Simulation summary

[PBEsol+SOC] Cd5TaSc4 in No. 123: theoretical band gap = 0.00 eV
[r²SCAN] RuTa5 in No. 65: lattice constant a = 4.579 Å, lattice constant b = 9.817 Å, lattice constant c = 4.565 Å, density = 16.28 g/cm³, mean distance to the nearest neighbour = 2.780 Å, shortest distance from Ta to its first shell of neighbours = 2.774 Å